Simulation summary

With phonons alone in r²SCAN, at 300 K, we obtain for Sc₃ZnO in Pm3̄m, cubic an electronic mean free path ℓ at room temperature from r²SCAN, with any spin–orbit coupling correction included of 9.2 nm and a r2SCAN electron-phonon resistivity at room temperature, SOC-corrected where applicable of 23.69 μΩ-cm. Calculations on Pt3Ag4 in C2/m with the Boltzmann equation for a metal (on r²SCAN's electron-phonon coupling, with PBEsol's spin-orbit correction) yield an electronic mean free path ℓ at room temperature from r²SCAN, with any spin–orbit coupling correction included of 16.4 nm, a r2SCAN electron-phonon resistivity at room temperature, SOC-corrected where applicable of 9.04 μΩ-cm, a ρ(300 K) for 8 nm × 8 nm wire (r2SCAN, SOC-corrected where applicable) of 14.1 μΩ-cm, a Drude momentum relaxation time of electrons at room temperature in r2SCAN, with any spin-orbit coupling correction included of 22.5 fs, a ρ_max/ρ_min over crystal directions of 2.07 and an electron-phonon resistivity at room temperature along the direction of highest conductivity of 6.59 μΩ-cm. Calculations on Sc₂In₂S in R3̄m, rhombohedral with phonons alone in r²SCAN, at 300 K yield an electronic mean free path ℓ at room temperature from r²SCAN, with any spin–orbit coupling correction included of 2.9 nm and a phonon contribution to the electrical resistivity at room temperature of 66.55 μΩ-cm. With phonons alone in r²SCAN, at 300 K, we obtain for Ti₃CSe in Cmcm, orthorhombic an electronic mean free path ℓ at room temperature from r²SCAN, with any spin–orbit coupling correction included of 4.5 nm and a phonon contribution to the electrical resistivity at room temperature of 62.13 μΩ-cm. With phonons alone in r²SCAN, at 300 K, we obtain for L12 Zr₃Al an electronic mean free path ℓ at room temperature from r²SCAN, with any spin–orbit coupling correction included of 4.3 nm and a r2SCAN electron-phonon resistivity at room temperature, SOC-corrected where applicable of 36.51 μΩ-cm. With phonons alone in r²SCAN, at 300 K, we obtain for Rh₇Pd in Fm3̄m, cubic an electronic mean free path ℓ at room temperature from r²SCAN, with any spin–orbit coupling correction included of 4.8 nm and a r2SCAN electron-phonon resistivity at room temperature, SOC-corrected where applicable of 8.69 μΩ-cm. Calculations on Zr₃GeN₂ in P6₃/mmc, hexagonal with phonons alone in r²SCAN, at 300 K yield an electronic mean free path ℓ at room temperature from r²SCAN, with any spin–orbit coupling correction included of 4.7 nm and a r2SCAN electron-phonon resistivity at room temperature, SOC-corrected where applicable of 37.11 μΩ-cm. Calculations on MnP-type MoAs in Pnma with phonons alone in r²SCAN, at 300 K yield an electronic mean free path ℓ at room temperature from r²SCAN, with any spin–orbit coupling correction included of 3.7 nm and a r2SCAN electron-phonon resistivity at room temperature, SOC-corrected where applicable of 56.49 μΩ-cm. Calculations on Cs₂Ag₃In in Pmma, orthorhombic with phonons alone in r²SCAN, at 300 K yield an electronic mean free path ℓ at room temperature from r²SCAN, with any spin–orbit coupling correction included of 20.3 nm and a r2SCAN electron-phonon resistivity at room temperature, SOC-corrected where applicable of 55.60 μΩ-cm. With the Boltzmann equation for a metal (on r²SCAN's electron-phonon coupling, with PBEsol's spin-orbit correction), we obtain for Hf₆NiSb₂ in P6̄2m, hexagonal an electronic mean free path ℓ at room temperature from r²SCAN, with any spin–orbit coupling correction included of 4.2 nm, a phonon contribution to the electrical resistivity at room temperature of 46.20 μΩ-cm, a ρ(300 K) for 8 nm × 8 nm wire (r2SCAN, SOC-corrected where applicable) of 20.3 μΩ-cm, a Drude momentum relaxation time of electrons at room temperature in r2SCAN, with any spin-orbit coupling correction included of 9.9 fs, a resistivity along the most resistive direction divided by that along the least resistive (r²SCAN, any spin-orbit correction included) of 13.29 and a r2SCAN electron-phonon resistivity at room temperature in the lowest-resistivity direction, including any SOC correction of 17.72 μΩ-cm. With the Boltzmann equation for a metal (on r²SCAN's electron-phonon coupling, with PBEsol's spin-orbit correction), we obtain for Hf3Si2 in P4/mbm an electronic mean free path ℓ at room temperature from r²SCAN, with any spin–orbit coupling correction included of 4.3 nm, a r2SCAN electron-phonon resistivity at room temperature, SOC-corrected where applicable of 38.07 μΩ-cm, a ρ(300 K) for 8 nm × 8 nm wire (r2SCAN, SOC-corrected where applicable) of 44.2 μΩ-cm, a Drude momentum relaxation time of electrons at room temperature in r2SCAN, with any spin-orbit coupling correction included of 10.8 fs, a ρ_max/ρ_min over crystal directions of 1.35 and an electron-phonon resistivity at room temperature along the direction of highest conductivity of 31.46 μΩ-cm. With the Boltzmann equation for a metal (on r²SCAN's electron-phonon coupling, with PBEsol's spin-orbit correction), we obtain for La₄GeTe₃ in Cmmm, orthorhombic an electronic mean free path ℓ at room temperature from r²SCAN, with any spin–orbit coupling correction included of 7.9 nm, a r2SCAN electron-phonon resistivity at room temperature, SOC-corrected where applicable of 37.05 μΩ-cm, a ρ(300 K) for 8 nm × 8 nm wire (r2SCAN, SOC-corrected where applicable) of 58.2 μΩ-cm, a Drude momentum relaxation time of electrons at room temperature in r2SCAN, with any spin-orbit coupling correction included of 14.0 fs, a resistivity along the most resistive direction divided by that along the least resistive (r²SCAN, any spin-orbit correction included) of 1.06 and a r2SCAN electron-phonon resistivity at room temperature in the lowest-resistivity direction, including any SOC correction of 35.97 μΩ-cm. Calculations on RbAgSn in I4/mmm, tetragonal with the Boltzmann equation for a metal (on r²SCAN's electron-phonon coupling, with PBEsol's spin-orbit correction) yield an electronic mean free path ℓ at room temperature from r²SCAN, with any spin–orbit coupling correction included of 13.2 nm, a r2SCAN electron-phonon resistivity at room temperature, SOC-corrected where applicable of 31.51 μΩ-cm, a ρ(300 K) for 8 nm × 8 nm wire (r2SCAN, SOC-corrected where applicable) of 24.9 μΩ-cm, a Drude relaxation time at room temperature of 15.1 fs, a resistivity along the most resistive direction divided by that along the least resistive (r²SCAN, any spin-orbit correction included) of 122.59 and a r2SCAN electron-phonon resistivity at room temperature in the lowest-resistivity direction, including any SOC correction of 21.09 μΩ-cm. With phonons alone in r²SCAN, at 300 K, we obtain for Zr₄SiC₃ in P6₃/mmc, hexagonal an electronic mean free path ℓ at room temperature from r²SCAN, with any spin–orbit coupling correction included of 6.8 nm and a phonon contribution to the electrical resistivity at room temperature of 29.50 μΩ-cm. With the Boltzmann equation for a metal (on r²SCAN's electron-phonon coupling, with PBEsol's spin-orbit correction), we obtain for HfCuCd₂ in I4/mmm, tetragonal an electronic mean free path ℓ at room temperature from r²SCAN, with any spin–orbit coupling correction included of 8.2 nm, a phonon contribution to the electrical resistivity at room temperature of 20.75 μΩ-cm, a ρ(300 K) for 8 nm × 8 nm wire (r2SCAN, SOC-corrected where applicable) of 36.5 μΩ-cm, a Drude momentum relaxation time of electrons at room temperature in r2SCAN, with any spin-orbit coupling correction included of 12.7 fs, a resistivity along the most resistive direction divided by that along the least resistive (r²SCAN, any spin-orbit correction included) of 1.03 and a r2SCAN electron-phonon resistivity at room temperature in the lowest-resistivity direction, including any SOC correction of 20.55 μΩ-cm. With phonons alone in r²SCAN, at 300 K, we obtain for Ca2AgSi3 in Fmmm an electronic mean free path ℓ at room temperature from r²SCAN, with any spin–orbit coupling correction included of 14.8 nm and a phonon contribution to the electrical resistivity at room temperature of 46.50 μΩ-cm. With the Boltzmann equation for a metal (on r²SCAN's electron-phonon coupling, with PBEsol's spin-orbit correction), we obtain for Zr₁₀In₃Sb₃ in P6̄2m, hexagonal an electronic mean free path ℓ at room temperature from r²SCAN, with any spin–orbit coupling correction included of 4.6 nm, a r2SCAN electron-phonon resistivity at room temperature, SOC-corrected where applicable of 74.18 μΩ-cm, a ρ(300 K) for 8 nm × 8 nm wire (r2SCAN, SOC-corrected where applicable) of 54.4 μΩ-cm, a Drude relaxation time at room temperature of 13.2 fs, a resistivity along the most resistive direction divided by that along the least resistive (r²SCAN, any spin-orbit correction included) of 2.58 and a r2SCAN electron-phonon resistivity at room temperature in the lowest-resistivity direction, including any SOC correction of 43.93 μΩ-cm. With the Boltzmann equation for a metal (on r²SCAN's electron-phonon coupling, with PBEsol's spin-orbit correction), we obtain for Hf2InC MAX phase in P63/mmc an electronic mean free path ℓ at room temperature from r²SCAN, with any spin–orbit coupling correction included of 16.1 nm, a r2SCAN electron-phonon resistivity at room temperature, SOC-corrected where applicable of 13.03 μΩ-cm, a ρ(300 K) for 8 nm × 8 nm wire (r2SCAN, SOC-corrected where applicable) of 18.6 μΩ-cm, a Drude momentum relaxation time of electrons at room temperature in r2SCAN, with any spin-orbit coupling correction included of 22.2 fs, a ρ_max/ρ_min over crystal directions of 5.90 and an electron-phonon resistivity at room temperature along the direction of highest conductivity of 9.42 μΩ-cm. With phonons alone in r²SCAN, at 300 K, we obtain for α-zirconium monosilicide in Pnma, orthorhombic an electronic mean free path ℓ at room temperature from r²SCAN, with any spin–orbit coupling correction included of 16.7 nm and a phonon contribution to the electrical resistivity at room temperature of 19.82 μΩ-cm. In the lab, it shows a resistivity of 49.4 μΩ cm (B27). With phonons alone in r²SCAN, at 300 K, we obtain for L21 Cu₂TiAl an electronic mean free path ℓ at room temperature from r²SCAN, with any spin–orbit coupling correction included of 7.6 nm and a r2SCAN electron-phonon resistivity at room temperature, SOC-corrected where applicable of 15.46 μΩ-cm. Calculations on Ti3Al3C in Fd-3m with phonons alone in r²SCAN, at 300 K yield an electronic mean free path ℓ at room temperature from r²SCAN, with any spin–orbit coupling correction included of 2.1 nm and a r2SCAN electron-phonon resistivity at room temperature, SOC-corrected where applicable of 116.62 μΩ-cm. With the Boltzmann equation for a metal (on r²SCAN's electron-phonon coupling, with PBEsol's spin-orbit correction), we obtain for TaW2C2 in R-3m an electronic mean free path ℓ at room temperature from r²SCAN, with any spin–orbit coupling correction included of 4.2 nm, a phonon contribution to the electrical resistivity at room temperature of 24.90 μΩ-cm, a ρ(300 K) for 8 nm × 8 nm wire (r2SCAN, SOC-corrected where applicable) of 29.9 μΩ-cm, a Drude momentum relaxation time of electrons at room temperature in r2SCAN, with any spin-orbit coupling correction included of 6.1 fs, a resistivity along the most resistive direction divided by that along the least resistive (r²SCAN, any spin-orbit correction included) of 1.71 and a r2SCAN electron-phonon resistivity at room temperature in the lowest-resistivity direction, including any SOC correction of 21.44 μΩ-cm. Calculations on 211 MAX phase vanadium aluminium carbide with phonons alone in r²SCAN, at 300 K yield an electronic mean free path ℓ at room temperature from r²SCAN, with any spin–orbit coupling correction included of 7.0 nm and a r2SCAN electron-phonon resistivity at room temperature, SOC-corrected where applicable of 18.59 μΩ-cm. With phonons alone in r²SCAN, at 300 K, we obtain for Ti₂InN in P6₃/mmc, hexagonal an electronic mean free path ℓ at room temperature from r²SCAN, with any spin–orbit coupling correction included of 6.7 nm and a phonon contribution to the electrical resistivity at room temperature of 33.65 μΩ-cm.